DFT results

In8Al4SbAs11 (Pm) | DFT (r2SCAN) | electronic dielectric permittivity εel (r2SCAN meta-GGA): 10.41
smithsonite (ZnCO3) (R-3c) | DFT (r2SCAN) | electronic dielectric permittivity εel (r2SCAN meta-GGA): 3.24